Simulation summary

Zr2NbCo6Sn3 intermetallic [Immm, no. 71] / r2SCAN / theoretical density 9.024 g cm⁻³ / average distance from each atom to its closest neighbor 2.664 Å / a-axis lattice constant 4.403 Å / lattice parameter b 6.234 Å / unit-cell parameter c 13.21 Å / average distance from the Nb site to its 8 nearest neighbors 2.646 Å
calcium silver selenide (CaAg2Se2) [P-3m1, no. 164] / r2SCAN / theoretical density 5.925 g cm⁻³ / average distance from each atom to its closest neighbor 2.794 Å / a-axis lattice constant 4.336 Å / unit-cell parameter c 7.121 Å / average distance from the Ca site to its 6 nearest neighbors 2.976 Å
lithium calcium aluminum oxide (LiCa2AlO4) [I-42m, no. 121] / r2SCAN / theoretical density 2.646 g cm⁻³ / average distance from each atom to its closest neighbor 1.951 Å / a-axis lattice constant 5.116 Å / unit-cell parameter c 8.541 Å / average distance from the Ca site to its 4 nearest neighbors 2.216 Å
Co2Mn2YLaP4 [C222, no. 21] / r2SCAN / theoretical density 6.384 g cm⁻³ / average distance from each atom to its closest neighbor 2.372 Å / a-axis lattice constant 5.384 Å / lattice parameter b 10.39 Å / unit-cell parameter c 5.388 Å / average distance from the Co site to its 4 nearest neighbors 2.197 Å
Cd2YSbO6 [R3, no. 146] / r2SCAN / theoretical density 6.703 g cm⁻³ / average distance from each atom to its closest neighbor 2.062 Å / a-axis lattice constant 5.599 Å / unit-cell parameter c 14.55 Å / average distance from the Sb site to its 6 nearest neighbors 1.997 Å
copper thallium gallium selenide (Cu2TlGaSe4) [I-4, no. 82] / r2SCAN / theoretical density 6.274 g cm⁻³ / average distance from each atom to its closest neighbor 2.450 Å / a-axis lattice constant 5.738 Å / unit-cell parameter c 11.53 Å / average distance from Ga to its 4 nearest neighbors 2.447 Å / average distance from Tl to its 4 nearest neighbors 2.696 Å
SrCuNiZn2 intermetallic [Cmcm, no. 63] / r2SCAN / theoretical density 6.277 g cm⁻³ / average distance from each atom to its closest neighbor 2.593 Å / a-axis lattice constant 6.000 Å / lattice parameter b 10.14 Å / unit-cell parameter c 5.926 Å / average distance from the Cu site to its 5 nearest neighbors 2.512 Å
sodium aluminum sulfide (NaAlS2) [I-4m2, no. 119] / HSE06 / theoretical density 2.335 g cm⁻³ / average distance from each atom to its closest neighbor 2.471 Å / a-axis lattice constant 3.570 Å / unit-cell parameter c 12.73 Å / average distance from the Na site to its 16 nearest neighbors 3.353 Å
barium strontium thallium oxide (BaSr2Tl4O9) [R32, no. 155] / PBEsol / theoretical density 8.163 g cm⁻³ / average distance from each atom to its closest neighbor 2.292 Å / a-axis lattice constant 5.967 Å / unit-cell parameter c 25.22 Å / average distance from the Tl site to its 6 nearest neighbors 2.291 Å
As2O2Se [I4/mmm, no. 139] / r2SCAN / theoretical density 6.071 g cm⁻³ / average distance from each atom to its closest neighbor 2.290 Å / a-axis lattice constant 3.573 Å / unit-cell parameter c 11.17 Å / average distance from the As site to its 4 nearest neighbors 2.104 Å
magnesium lead mercury sulfide (Mg3Pb2HgS6) [P3m1, no. 156] / HSE06 / theoretical density 4.507 g cm⁻³ / average distance from each atom to its closest neighbor 2.544 Å / a-axis lattice constant 4.132 Å / unit-cell parameter c 21.93 Å / average distance from the Pb site to its 4 nearest neighbors 2.852 Å
rubidium yttrium telluride (RbYTe2) [R-3m, no. 166] / r2SCAN / theoretical density 4.738 g cm⁻³ / average distance from each atom to its closest neighbor 3.249 Å / a-axis lattice constant 4.521 Å / unit-cell parameter c 25.51 Å / average distance from the Y site to its 6 nearest neighbors 3.116 Å